Computed values

Calculations on Zr3RuN [No. 63] with r²SCAN yield a Fermi-level DOS projected onto Zr 4d orbitals (per eV per Zr atom) of 0.92, a Fermi-level DOS projected onto Ru 4d orbitals (per eV per Ru atom) of 0.63 and a Fermi-level DOS projected onto N 2p orbitals (per eV per N atom) of 0.088.